ωB97M-V/SMD//B3LYP-D4 gives the second transition state for Mo–O bond cleavage in MoO₂(OH)-OMoO₂OH (MoO₃ cluster model) by H₃PO₄ in aqueous solution (2 further explicit waters, etchant at 1 mol/L, a path on which the metal first binds the new group; at this point: H transfer) a Mo-O Wiberg bond order (bond to the leaving group) of 0.22, an intrinsic atomic orbital charge on the central Mo of 1.88 e and an intrinsic atomic orbital charge on the leaving O of -0.81 e.
ωB97M-V/SMD//B3LYP-D4 predicts that the aqueous Mo–O cleavage intermediate of MoO₂(OH)-OMoO₂OH (cluster model for MoO₃) with H₃PO₄ as the attacking reagent (3 further explicit waters, etchant at 1 mol/L, a path on which the metal first binds the new group; at this point: with the bond whole and a new group other than water on the metal) has a Mo-O Wiberg bond order (bond to the leaving group) of 0.80.
ωB97M-V/SMD//B3LYP-D4 predicts that intermediate 1 in the scission of the Mo-O bond of MoO₃ (cluster model MoO₂(OH)-OMoO₂OH) by the H₂PO₄⁻ anion in an aqueous medium (3 further explicit waters, etchant at 1 mol/L, a path on which the metal first binds the new group; at this point: with the bond whole and a new group other than water on the metal) has a Mo-O Wiberg bond order (bond to the leaving group) of 0.77, an intrinsic atomic orbital charge on the central Mo of 1.92 e and an intrinsic atomic orbital charge on the leaving O of -0.81 e.